Crystal & Space group & System & Theory & Remark & Volume per atom [Å³/atom] \\
\hline
N & P42/mnm & - & r2SCAN+D3(BJ) & doubtful: two programs disagree under rev-vdW-DF2 & 19.1 \\
gamma-InSe & #160 & uniaxial strain ∥ [1$\bar{1}$00]: -2% & PET-OMAD-S+D3(BJ) (machine-learned potential) & - & 27.0 \\
La$_2$Zn$_5$Ga$_3$ & #115 & - & DFT (LDA) & - & 18.5 \\
Na$_3$Ag$_3$As$_2$ & #166 & uniaxial strain ∥ [1$\bar{1}$00]: +3.6% & DFT-PBEsol & - & 22.9 \\
K2H2Te & C2/c & - & PET-OMat-S (machine-learned potential) & - & 28.2 \\
TlCu$_3$Se$_2$ & #12 & (001) plane strained biaxially by +3% & DFT-r2SCAN & - & 20.1 \\
CoPdCu$_4$Zn$_6$ & #139 & - & r2SCAN+rVV10 & - & 12.4 \\
HfSnS$_4$ & #164 & - & rev-vdW-DF2 & - & 22.5 \\